Computed values

When the reaction O-H* + HfCl4 → O-HfCl3* + HCl at a full inhibitor layer of (dimethylamino)dimethyl(octyl)silane (bound by SiMe2(nOct)(NMe2) + H* → SiC10H23* + C2H7N; 2.8 per nm²) on amorphous SiO2 film surface with an areal OH density of 4.1/nm² (1.45 nm² cell) is calculated with r2SCAN+rVV10 (remark: one patch of a glass that a learned potential made; the slab has a lower form), the length of the reacting H–Cl bond in the transition-state structure is 1.35 Å, the length of the reacting Hf–O bond in the transition-state structure is 2.07 Å, the length of the reacting O–H bond in the transition-state structure is 1.60 Å and the length of the reacting Hf–Cl bond in the transition-state structure is 2.62 Å.
When the reaction O-H* + HfCl4 → O-HfCl3* + HCl at a full inhibitor layer of imidazole (bound by imidazole + OH* → C3H3N2* + H2O; 3.3 per nm²) on amorphous HfO2 film surface with an areal OH density of 6.7/nm² (1.19 nm² cell) is calculated with r2SCAN+rVV10 (remark: an unconfirmed saddle; one patch of a glass that a learned potential made), the length of the reacting H–Cl bond in the transition-state structure is 1.40 Å, the length of the reacting Hf–O bond in the transition-state structure is 2.17 Å, the length of the reacting O–H bond in the transition-state structure is 1.49 Å and the length of the reacting Hf–Cl bond in the transition-state structure is 3.19 Å.
When the reaction O-H* + MoO2Cl2 → O-MoO2Cl* + HCl at a full inhibitor layer of (dimethylamino)dimethyl(3,3,3-trifluoropropyl)silane (bound by SiMe2(C2H4CF3)(NMe2) + H* → SiC5H10F3* + C2H7N; 1.8 per nm²), less one molecule per cell, on amorphous Al2O3 film surface with an areal OH density of 7.2/nm² (1.11 nm² cell) is calculated with r2SCAN+rVV10 (remark: one patch of a glass that a learned potential made; the slab has a lower form), the length of the reacting H–Cl bond in the transition-state structure is 1.46 Å, the length of the reacting Mo–O bond in the transition-state structure is 1.88 Å, the length of the reacting O–H bond in the transition-state structure is 1.32 Å and the length of the reacting Mo–Cl bond in the transition-state structure is 2.89 Å.